Computed values

Within HSE06, cadmium on the aluminum site (Cd_Al) in ordered AlSb0.75As0.25 in P-43m (an ordered alloy) is found to have a nearest-neighbour distance d_NN of Cd (neighbour: As), charge -1 of 2.64 Å and a distance of the Cd atom from the lattice site, charge -1 of 0.02 Å.